Simulation summary

Calculations on the polar Pca2₁ phase of ZrO₂ with 6.25 cat.% Zn and 6.25 cat.% Mo (cell relaxed to zero stress, single Zr₂₈Zn₂Mo₂O₆₄ SQS, all units switched together via the tetragonal structure) with r2SCAN+rVV10 (remark: the tetragonal structure is distorted) yield a transition-state volume per cation of 33.96 Å^3 and a calculated electronic band gap (at the transition state) of 2.40 eV.
Calculations on an isolated Ni adatom at the B-type step (triangular microfacet) on Co(0001) with transition-state theory on RPBE (remark: the same calculation in r2SCAN+rVV10 missed its lab check on barriers; the prefactor is assumed, and may be tenfold off) yield a step-edge exchange rate per path for adatom descent at 25 °C of 2.1e+08 s⁻¹, a step-edge exchange rate per path for adatom descent at 100 °C of 1.4e+09 s⁻¹, a step-edge exchange rate per path for adatom descent at 250 °C of 1.2e+10 s⁻¹ and a step-edge exchange rate per path for adatom descent at 400 °C of 4e+10 s⁻¹.
With harmonic transition-state theory on rev-vdW-DF2, we obtain for the reaction Si₂H₆* → 2 SiH₃* on Si-terminated TaSi₂(101̄2) precovered with 6.5 I per nm² (surface cell area 1.53 nm²) (remark: this method missed its lab check on clean surfaces' barriers; the surface itself rearranges; the layer rearranges into a higher form than its reference, and a lower one may exist; the search may have missed a lower arrangement of the layer; any barrier to entering the layer is left out; no saddle, and the path may rise further) a base-10 logarithm of the reaction probability per incident gas molecule at 300 °C, if not blocked by the layer of -17.1.
With r2SCAN+rVV10, we obtain for the reaction Bi (second layer) + Si (top layer) → Bi (top layer) + Si (second layer) (direct exchange between the top two layers; the two bonded atoms swap places directly, with no adatom or vacancy to help) on bare Si(001)-2×1 surface (2.36 nm² surface cell) a ΔZPE(E_a) from an intermediate state of -0.03 eV and a zero-point vibrational energy (ZPVE) correction to the reaction energy of 0.02 eV.
Calculations on a B–Cu defect pair (BGa–CuGa) in zinc-blende GaAs (F4̄3m, no. 216) (q = -1, point group Cs) with HSE06 at r2SCAN's lattice yield a B–As separation averaged over 4 neighbours of the defect's boron atom (64-site supercell, single-k-point sampling) of 2.162 Å.
With HSE06 on r2SCAN+rVV10 geometries, we obtain for AlN (wurtzite), Zn content 8.33% and Zr content 8.33% of cation sites ((0001) layer, -1% biaxial strain, one quasi-random Al₄₀Zn₄Zr₄N₄₈ structure, lowest polarization-inversion path found with no constraint on the path, 48 formula units) a calculated electronic band gap (at the transition state) of 3.51 eV.
Calculations on vacancy-mediated migration of Bi in hexagonal WC (P6̄m2, no. 187) (substitutional on the C site, paired with V_C) with optB86b-vdW on r2SCAN geometries (remark: not checked against measurements) yield an impurity–vacancy binding energy (positive if attractive) of 0.33 eV.
With r2SCAN on HSE06 geometries, we obtain for a Si–Zr defect pair (SiHf–ZrHf) in monoclinic HfO₂ (P2₁/c, no. 14) (charge +1, spin 1/2, about C1 symmetry, nucleus: Hf with 7 O at 2.02 to 2.39 Å, 2.07 Å from the atom with the most spin) (remark: the isotropic part lacks core polarization) an A_iso(¹⁷⁷Hf) of -19.8 MHz and an axial part (A∥ − A_iso)/2 of the ¹⁷⁷Hf hyperfine tensor of -0.87 MHz.